the gas-phase reaction Si(NMe2)(OiPr)3 → Si(NMe2)(OiPr)2 + OiPr; a collision-limit estimate on ωB97M(2)//PBE0-D3(BJ) (remark: not checked against measurements); upper limit of log10 k∞ (k∞ in s⁻¹) at 200 °C -37.1; upper limit of log10 k∞ (k∞ in s⁻¹) at 300 °C -27.0; upper limit of log10 k∞ (k∞ in s⁻¹) at 400 °C -19.8
dimerized Si(100) (2×1) with a monolayer of H, one on each dimer atom, C atom (in C13H17HfO; bonded to 3 C and Hf; one of 2 alike) of the adsorbed product of the step Si-H* + Hf(MeCp)2Me(OMe) → Si-Hf(MeCp)2(OMe)* + CH4, coverage 0.85 per nm²; HSE06 ΔSCF on r2SCAN+rVV10 geometries (remark: its lab check passed, but had no case like this; the product may have lower forms); C 1s XPS binding energy referred to the vacuum level of the surface before adsorption and calibrated to a single measured peak 289.83 eV
bare TiN(100) versus amorphous HfO2 with 6.7 OH per nm², initial uptake of tetrakis(dimethylamido)hafnium after the inhibitor bis(dimethylamino)dimethylsilane (100 Pa; a full layer wherever it stays), precursor at 10 Pa; transition-state theory on r2SCAN+rVV10 (no better than guessing on published processes) (remark: this method missed its lab check on sticking probabilities; first steps on ideal surfaces, not a film's selectivity; one patch of a glass that a learned potential made; the limits are for a further step that takes 1 s or no time; this approach missed its lab check on selectivity; uptake on HfO2 is rough; uptake on TiN(100) is rough); lower end of the estimated range of log10 of the TiN(100) versus HfO2 uptake-rate ratio at 150 °C -24.6; lower end of the estimated range of log10 of the TiN(100) versus HfO2 uptake-rate ratio at 250 °C -22.4; lower end of the estimated range of log10 of the TiN(100) versus HfO2 uptake-rate ratio at 350 °C 10.5; upper limit of log10 of the uptake rate on TiN(100) over that on HfO2 at 150 °C -17.2; upper limit of log10 of the uptake rate on TiN(100) over that on HfO2 at 250 °C -13.8; upper limit of log10 of the uptake rate on TiN(100) over that on HfO2 at 350 °C 14.1
gaseous SiCl2(OtBu), name: (tert-butoxo)dichlorosilicon; binary-encounter-Bethe (BEB) theory on Hartree-Fock orbitals with an ωB97M-V threshold (remark: not checked against measurements); Maxwellian EII rate coefficient at kT_e = 2 eV 3.8e-16 m³/s; Maxwellian EII rate coefficient at kT_e = 3 eV 3.1e-15 m³/s; Maxwellian EII rate coefficient at kT_e = 5 eV 2.2e-14 m³/s; Maxwellian EII rate coefficient at kT_e = 10 eV 1.3e-13 m³/s
beta-silicon nitride (P6_3/m), complex formed by an interstitial H atom and a vacant N site, charge +2, Cs symmetry; PBEsol at r2SCAN's lattice; mean H–Si distance (defect H to 2 Si neighbours) 1.760 Å
amorphous phase of In-Ga-Zn-O with 1:3:6 cation stoichiometry, H atom (of a hydroxyl; nearest O at 0.994 and 1.78 Å; its O has Zn at 1.94 Å (which has 3 O), Zn at 2.01 Å (4 O), Zn at 2.15 Å (4 O)) at interstitial H (charge +1; as a hydroxyl; nearest metals Zn at 2.4 Å, Zn at 2.5 Å, Zn at 2.5 Å, Zn at 2.6 Å and Ga at 2.8 Å); LAK on r2SCAN geometries (remark: such values missed their lab check, which had only other elements; a learned potential made the glass); ²H quadrupole coupling constant C_Q 0.209 MHz; η_Q 0.04
amorphous phase of Zr2Al2O7, reaction Zr-O + H2O → Zr-OH + H-O of one molecule with one Zr-O bond, at one 2.28 Å bond picked as typical, with the attacked Zr bonded to 8 O, and the leaving O to 2 Al and 2 Zr at angles of 99°, 102° and 135° to the bond; PBE0-D3(BJ) on r2SCAN+rVV10 geometries (remark: barely checked against measurements; a learned potential made the glass; other bonds change too; probably about 0.2 eV too low, to judge by coupled cluster on molecules; the search is unsure in glasses with a metal; the highest of 2 saddles; the attacked bond doesn't fully break; a higher saddle may lie on the way); saddle-point energy (isolated molecule + pristine glass taken as zero) 2.01 eV; energy barrier relative to the most stable pre-reaction complex at the bond 0.20 eV
rutile GeO2 (P42/mnm), N on O's site next to a vacancy of O, charge -1; r²SCAN; Bader partial charge q on one germanium atom lying 1.5 Å from the defect center 2.38 e; Bader partial charge q on one oxygen atom lying 2.2 Å from the defect center -1.30 e; Bader partial charge q on one germanium atom lying 2.2 Å from the defect center 2.01 e; Bader partial charge q on one germanium atom lying 2.4 Å from the defect center 2.50 e; Bader partial charge q on one oxygen atom lying 2.4 Å from the defect center -1.30 e; Bader partial charge q on one oxygen atom lying 2.5 Å from the defect center -1.28 e